First-principles data

C4 Ta1 V3 [P-6m2], using the TaNb₃C₄ cell parameters by DFT (PBE) → average nearest-neighbor distance 2.114 Å, average nearest-neighbor distance at the 5-coordinate V site 2.161 Å
Lu2 S3 [R-3c], uniaxial [11-20] strain of +2%, laterally clamped by DFT (PBEsol) → average nearest-neighbor distance 2.646 Å, shortest center-to-vertex distance in the Lu coordination polyhedron 2.646 Å, maximum distance from Lu to its first-shell neighbors 2.717 Å
ordered Zr₀.₅Hf₀.₅Cu [Pmma], using the ZrTiCu₂ cell parameters by DFT (PBE) → average nearest-neighbor distance 2.603 Å, average nearest-neighbor distance at the 13-coordinate Hf site 2.942 Å
ordered GaP₀.₂₅As₀.₅Sb₀.₂₅ [Pm], -3.6% biaxial strain parallel to (001), zero out-of-plane strain by DFT (PBE) → average nearest-neighbor distance 2.414 Å, shortest center-to-vertex distance in the As coordination polyhedron 2.421 Å, maximum distance from As to its first-shell neighbors 2.477 Å
TiNbN2 [P-6m2], +3% uniaxial strain along [0001], other dimensions held by DFT (PBEsol) → average nearest-neighbor distance 2.169 Å, shortest center-to-vertex distance in the Nb coordination polyhedron 2.189 Å, maximum distance from Nb to its first-shell neighbors 2.189 Å
Hf1 Se4 V1 [P-3m1], +2% biaxial strain parallel to (0001), zero out-of-plane strain by PBE+D3(BJ) → average nearest-neighbor distance 2.595 Å, shortest center-to-vertex distance in the Hf coordination polyhedron 2.651 Å, maximum distance from Hf to its first-shell neighbors 2.652 Å
ordered SnW₀.₅Mo₀.₅Se₄ [Imm2], uniaxial [001] strain of +2.4%, laterally clamped by r²SCAN+rVV10 → average nearest-neighbor distance 2.644 Å, shortest center-to-vertex distance in the Mo coordination polyhedron 2.594 Å, maximum distance from Mo to its first-shell neighbors 2.635 Å
PtGe [F-43m], on the lattice of SnGe by DFT (PBE) → average nearest-neighbor distance 2.691 Å, average nearest-neighbor distance at the 4-coordinate Pt site 2.691 Å
Mo2 O8 Zr1, freestanding sheet, in-plane uniaxial ε = +3.2%, ⊥ shortest lattice translation by DFT (PBEsol) → average nearest-neighbor distance 1.783 Å, thickness excluding van der Waals radii 6.841 Å, shortest center-to-vertex distance in the Mo coordination polyhedron 1.684 Å, maximum distance from Mo to its first-shell neighbors 1.804 Å, transverse in-plane strain ε_trans -1.058 %
Pb1 Se1 Sn1 Te1 [P3m1], using the PbHgSeTe cell parameters by DFT-LDA → average nearest-neighbor distance 2.815 Å, average nearest-neighbor distance at the 4-coordinate Sn site 2.767 Å
Mo1 Te2, freestanding sheet, ε_yy = +4.5%, other strain components zero, y in-plane and ⊥ shortest lattice vector by DFT-LDA → average nearest-neighbor distance 2.694 Å, thickness excluding van der Waals radii 3.529 Å, shortest center-to-vertex distance in the Mo coordination polyhedron 2.694 Å, maximum distance from Mo to its first-shell neighbors 2.721 Å
HfZr3Se8 [C2/m], +5.4% shear strain between [100] and [010] by DFT (PBE) → average nearest-neighbor distance 2.681 Å, shortest center-to-vertex distance in the Se coordination polyhedron 2.633 Å, maximum distance from Se to its first-shell neighbors 3.246 Å
ordered Ba₀.₅Sr₀.₅TaO₃ [Amm2], uniaxial [100] strain of +2.4%, laterally clamped by DFT (PBE) → average nearest-neighbor distance 2.203 Å, shortest center-to-vertex distance in the O coordination polyhedron 2.052 Å, maximum distance from O to its first-shell neighbors 2.115 Å
Al4 Nb1 Ti3 [Pmmm], using the NbTi₃Si₄ cell parameters by DFT (PBEsol) → average nearest-neighbor distance 2.590 Å, average nearest-neighbor distance at the 12-coordinate Al site 2.751 Å
Hf1 N6 Zr5 [C2/m], under +3% shear between [010] and [001] by DFT (PBEsol) → average nearest-neighbor distance 2.242 Å, shortest center-to-vertex distance in the Zr coordination polyhedron 2.251 Å, maximum distance from Zr to its first-shell neighbors 2.326 Å
Bi2 S3 Sb1 [P-3m1], using the Bi₂SbSe₃ cell parameters by r2SCAN meta-GGA → average nearest-neighbor distance 3.019 Å, average nearest-neighbor distance at the 6-coordinate S site 3.036 Å
Hf2 O8 Si1 Zr1 [I-4m2], +1.5% biaxial strain parallel to (001), zero out-of-plane strain by DFT (PBEsol) → average nearest-neighbor distance 1.856 Å, shortest center-to-vertex distance in the O coordination polyhedron 1.665 Å
SrMg2N2 [P-3m1], -3.6% biaxial strain in the (0001) plane, other dimensions held by DFT (PBE) → average nearest-neighbor distance 2.223 Å, shortest center-to-vertex distance in the N coordination polyhedron 2.104 Å, maximum distance from N to its first-shell neighbors 2.266 Å
Mo1 Si6 W2 [C222], +3% biaxial strain parallel to (001), zero out-of-plane strain by DFT (PBE) → average nearest-neighbor distance 2.593 Å, shortest center-to-vertex distance in the W coordination polyhedron 2.609 Å, maximum distance from W to its first-shell neighbors 2.764 Å
Fe2 Nb3 V3 [R3m], using the Nb₃V₃Ru₂ cell parameters by DFT (PBE) → average nearest-neighbor distance 2.646 Å, average nearest-neighbor distance at the 14-coordinate Fe site 2.881 Å
beta-FeSe [P4/nmm], on the lattice of FeTe by rev-vdW-DF2 → average nearest-neighbor distance 2.304 Å, average nearest-neighbor distance at the 4-coordinate Se site 2.304 Å
Ge2 Si2 Ti1 V1 [F222], under +2.25% shear between [001] and [100] by DFT (PBEsol) → average nearest-neighbor distance 2.530 Å, shortest center-to-vertex distance in the Si coordination polyhedron 2.520 Å, maximum distance from Si to its first-shell neighbors 2.765 Å
LiNbO3 [P4mm], +1.12% shear strain between [001] and [110] by DFT (PBEsol) → average nearest-neighbor distance 1.923 Å, shortest center-to-vertex distance in the O coordination polyhedron 1.792 Å, maximum distance from O to its first-shell neighbors 2.092 Å
HfZrS4 [P-3m1], +1.6% biaxial strain in the (0001) plane, other dimensions held by PBE+D3(BJ) → average nearest-neighbor distance 2.561 Å, shortest center-to-vertex distance in the Hf coordination polyhedron 2.557 Å, maximum distance from Hf to its first-shell neighbors 2.557 Å
ordered In₀.₅Ga₀.₅AlSe₃ [R3], under +1.12% shear between [0001] and [1-100] by DFT (PBEsol) → average nearest-neighbor distance 2.542 Å, shortest center-to-vertex distance in the Al coordination polyhedron 2.522 Å, maximum distance from Al to its first-shell neighbors 2.634 Å
Ag6 Cd1 Cl8 [I4/mmm], using the MgAg₆Cl₈ cell parameters by DFT (PBEsol) → average nearest-neighbor distance 2.671 Å, average nearest-neighbor distance at the 6-coordinate Cd site 2.624 Å
Ag1 Ge2 Y2 [P4/mbm], using the MgY₂Ge₂ cell parameters by DFT (PBE) → average nearest-neighbor distance 2.789 Å, average nearest-neighbor distance at the 4-coordinate Ag site 2.874 Å
Cu1 Mg1 O6 Zn4 [P3m1], using the MgCdZn₄O₆ cell parameters by DFT (PBE) → average nearest-neighbor distance 2.030 Å, average nearest-neighbor distance at the 4-coordinate Cu site 2.040 Å
O9 Ta2 Zn4 [P-3c1], (10-10) biaxial strain, ε = +2% by DFT-LDA (remark: doubtful: the result may have an error that comes from the set-up or the analysis) → average nearest-neighbor distance 1.938 Å
rock-salt RbH [Fm-3m], +1.5% biaxial strain parallel to (001), zero out-of-plane strain by DFT (PBEsol) → average nearest-neighbor distance 2.955 Å, shortest center-to-vertex distance in the H coordination polyhedron 2.955 Å, maximum distance from H to its first-shell neighbors 3.000 Å
GaSb3SeTe5 [Pm], on the lattice of InSb3SeTe5 by PBE+D3(BJ) (remark: doubtful: the cells may differ in a second way, such as a distortion that only some of them made, so their differences needn't come from the stated change) → average nearest-neighbor distance 2.889 Å, average nearest-neighbor distance at the 6-coordinate Ga site 2.959 Å
Cd1 Hg2 Se1 Te2 [P3m1], under +1.8% shear between [1-100] and [11-20] by DFT (PBE) → average nearest-neighbor distance 2.789 Å, shortest center-to-vertex distance in the Hg coordination polyhedron 2.719 Å, maximum distance from Hg to its first-shell neighbors 2.861 Å